1. cubic antiperovskite Ca3GeO (space group Pm-3m), La on Ca's site, in the growth that favours it most: r2SCAN with HSE06 band edges defect formation energy E^f for a mid-gap Fermi level 0.49 eV
2. Dy2OS2 (space group P21/c), self-trapped electron: r2SCAN meta-GGA E_trap 0.11 eV, energy level below the conduction band minimum 0.65 eV, lattice distortion energy 0.54 eV
3. monoclinic rubidium chlorochromate (space group P21/c, #14), (10-1) surface, Cl-terminated, with a half layer of O and CrO beneath: r2SCAN meta-GGA E_surf 0.13 J/m^2
4. sillenite Bi12GeO20, vacancy on the Bi sublattice (V_Bi), at the chemical potential limit most favorable to the defect: r2SCAN with HSE06 band edges (remark: further charges may be stable) defect formation energy E^f for a mid-gap Fermi level 2.10 eV
5. Cu3Au-type Pb3Na, (111) surface, Pb3Na-terminated, with Pb3Na beneath: r2SCAN meta-GGA work function Φ 3.50 eV
6. ferroelectric orthorhombic hafnium oxide, Hf-site Sc adjacent to Hf-site Y (Sc_Hf–Y_Hf): r2SCAN meta-GGA (remark: the host may rearrange around Sc_Hf–Y_Hf(0)) metastable (0/1-) defect level above the top of the valence band 0.10 eV
7. orthorhombic Ge4Se9 (space group Pca21, #29), Se-site F (F_Se), 4a (0.15, 0.34, 0.48): HSE06 hybrid DFT emission bandwidth at 300 K for hole capture by a center of charge -1 0.40 eV
8. Mg2ZnSeS2 (space group Cmc21), N on S's site, in the growth that favours it most: r2SCAN with HSE06 band edges defect formation energy E^f for a mid-gap Fermi level 1.57 eV
9. orthorhombic CuSr2F6 (space group Cmce, #64), (001) surface, terminated by a half layer of F, with 2 F and Sr2Cu beneath: r2SCAN meta-GGA ESS − EV (filled surface states) 0.17 eV, tensile surface stress τ averaged over in-plane directions 1.3 N/m
10. ThSi2-type yttrium disilicide, dilute Ge dopant: r2SCAN meta-GGA (remark: it replaces Si; with a chemical potential of 0.0 eV for the replaced atom) solution enthalpy referenced to the pure solute element 0.12 eV
11. hexagonal Li3P (space group P63/mmc), Zn on Li's site, site 2b at 0 0 0.25: r2SCAN with HSE06 band edges (1+/0) defect level above the top of the valence band 1.27 eV, (1+/0) defect level below the bottom of the conduction band 0.04 eV
12. monoclinic K2Be(SeO4)2·2H2O (space group P21/c, #14), (100) surface, O-terminated, with O and H beneath, from the bulk band edges: r2SCAN meta-GGA ionization potential 7.48 eV